Calculated properties

Task: estimate the r2SCAN meta-GGA result for BaAg8In4 (I4/mmm).
Answer: absorption of a small sphere in water (400 to 700 nm) 19 μm²/μm³ and absorption of a small sphere in water (700 to 1350 nm) 3.4 μm²/μm³